SrMgZn2 (R-3m), (11-20) surface, 6.9 Å film
functional: r2SCAN meta-GGA
WF: 3.58 eV

Sr4Ca3Zn2 (C2/m), (010) surface, 8.5 Å film
functional: HSE06 hybrid DFT
WF: 2.67 eV

HgTl₂SnI₄ (C2/m, no. 12), neutral interstitial helium (Heᵢ), 24-atom cell, from the pure elements
functional: WC
remark: doubtful: it includes the strain energy of another functional's geometry
formation energy E_f: 0.31 eV

La₄RhPtTe₂ (P2/m, no. 10), neutral rhodium-on-tellurium antisite (Rh_Te) (site 1 of 2), 32-atom cell
functional: HISS
N(E) within ~0.4 eV of EF: 0.490 states/eV per atom

MoPAs (C2/m, no. 12)
functional: DFT-LDA
N(E) within ~0.4 eV of EF: 0.329 states/eV per atom

TiCoSn (P6₃/mmc, no. 194)
functional: DFT-LDA
N(E) within ~0.4 eV of EF: 0.938 states/eV per atom

Ba₂HfSe₄ (I4/mmm, no. 139)
functional: PET-OMAD-S (machine-learned potential)
c44: 16.58 GPa
Poisson's ratio (Voigt–Reuss–Hill average): 0.294
polycrystalline P-wave velocity: 3.726 km/s
transverse sound velocity vt of the polycrystalline aggregate: 2.012 km/s
Debye temperature (elastic): 214.6 K

VCo3 (Pm-3m), Au substituting for V, 1 in 8
functional: PET-OMat-S (machine-learned potential)
energy of substitution: 2.33 eV

Y₂Fe₃Al(101̄0) slab (P6₃/mmc, no. 194), 13.4 Å film
functional: HSE06 hybrid DFT
theoretical VBM–CBM gap: 0.00 eV

SrCaI4 (P2/m)
functional: r2SCAN+D3(BJ)
mean atomic volume: 43.1 Å³ per atom

TiNiSi-type MnCoGe
functional: PBEsol+SOC
theoretical VBM–CBM gap: 0.00 eV

TaRh₄Al₅ (P4/mmm, no. 123)
functional: MACE-MPA-0 (machine-learned potential)
GH: 95.87 GPa
Hill Young's modulus EH: 248.0 GPa
c11: 327.6 GPa
c12: 133.2 GPa
c13: 155.1 GPa
c33: 263.8 GPa

Ta₃Cr (P4/mmm, no. 123)
functional: HSE06 hybrid DFT
bulk modulus B0: 213 GPa

Rh₃Cu(112̄0) slab (R3̄m, no. 166), 5.3 Å film
functional: MACE-MPA-0 (machine-learned potential)
γ_surf: 2.21 J/m²

CuSe₂Cl (P2₁/c, no. 14), freestanding sheet, 5 layers
functional: PET-OMat-S+D3(BJ) (machine-learned potential)
cleavage energy Ecl: 0.38 J/m²

δ-Al₃Ni₂ (P3̄m1, no. 164)
functional: r2SCAN meta-GGA
cell length a: 4.007 angstrom
c-axis lattice parameter: 4.861 angstrom
density ρ: 4.872 g/cm³
mean distance to the closest neighbouring atom: 2.420 angstrom
average distance from Ni to its 11 nearest neighbors: 2.530 angstrom
lab value: a = 4.03, c = 4.89 Å (D5_13), density = 4.76 g/cm³ (hexagonal)